Ge7 Sn1 [Amm2] by r2SCAN meta-GGA -> calculated density 5.345 g/cm^3, ⟨dNN⟩ 2.482 Å, lattice parameter a 4.095 Å, unit-cell edge length b 8.200 Å, c-axis lattice parameter 11.61 Å, average Sn-site bond length (4 nearest neighbors) 2.586 Å
Al1 In3 N8 Sc2 Y2 [P2], -0.75% uniaxial deformation along [001] by B3LYP -> theoretical min. direct gap 2.517 eV
B2 In1 N2 P1 [Cm] by DFT (PBEsol) -> E_f -0.18 eV/atom
C2 Ta1 Ti1 [R-3m] by DFT (PBEsol) -> electronic density of states near the Fermi level (within about 0.2 eV) 0.293 states/eV per atom, average Fermi velocity 6.850 10⁵ m/s
Ca1 Ge1 In1 [P-62m] by r2SCAN meta-GGA -> E_f -0.51 eV/atom
Al1 Ga3 In2 N6 [P31m], -3% uniaxial deformation along [1-100] by r2SCAN meta-GGA -> me* 0.16 m_0
Ni1 Ru1 Si2 [P4/mmm] by SevenNet-l3i5 (machine-learned potential) -> average volume per atom 12.1 Å3/atom
Al1 Ga2 N3 [P-3m1], at a pressure of 8 GPa by PET-OMat-S (machine-learned potential) -> average volume per atom 9.0 Å3/atom
dilithium manganese silicate [Fmm2], +1% (100) biaxial strain by PBE0 -> theoretical electronic band gap 4.98 eV
PtCu6 [R-3m], at 2.5 GPa by GFN1-xTB (tight binding) -> average volume per atom 14.1 Å3/atom
Fe1 Mn1 Ni3 Pt3 [P4mm] by SevenNet-l3i5 (machine-learned potential) -> E_f -0.13 eV/atom
Al1 In1 Sb2 [P-4m2], ε_biax = -2.25% in the (001) plane, all other strains zero by DFT-LDA -> strain energy Es 12.02 meV atom⁻¹, average in-plane normal stress (+ tensile, − compressive) -2.877 GPa
Fe3 Mo3 Sn2 [R-3m] by MACE-MPA-0 (machine-learned potential) -> bulk modulus K 182 GPa
Nb1 O4 Zr1 [Pmn2_1] by r2SCAN meta-GGA -> average volume per atom 12.4 Å3/atom
C3 Si2 Zr1 [P6_3mc] by SevenNet-0 (machine-learned potential) -> lowest q = 0 optical phonon frequency ν_opt (minus sign if imaginary) 43.94 cm⁻¹
Ba2 Hf1 O6 Zr1 [Fm-3m] by HSE06 hybrid DFT -> theoretical electronic band gap 4.90 eV
CoPtGeSi [P21] by PET-OMat-S (machine-learned potential) -> bulk modulus K 162 GPa
layered Li2MnO3 by WC (remark: doubtful) -> me* 3.49 m_0
Cu1 H12 N2 O6 Sn1 [P-1], -1.5% (100) biaxial strain by HSE06 hybrid DFT -> theoretical electronic band gap 4.00 eV
Ru2 Ta1 Ti1 [P4/mmm] by DFT (PBE) (remark: without LO-TO splitting) -> maximum zone-center phonon frequency (no LO-TO splitting) 264 cm⁻¹
As2 Nb1 Ta1 [Imm2] by DFT (PBEsol) -> theoretical electronic band gap 0.00 eV
MgHfAgTl [F-43m] by DFT-LDA -> E_f -0.04 eV/atom
S2 Y1 Zr1 [R-3m], at a pressure of 12 GPa by DFT (PBE) -> electronic density of states near the Fermi level (within about 0.2 eV) 0.429 states/eV per atom, average Fermi velocity 7.916 10⁵ m/s
filled skutterudite LaRu4As12 by DFT (PBE) -> average volume per atom 18.7 Å3/atom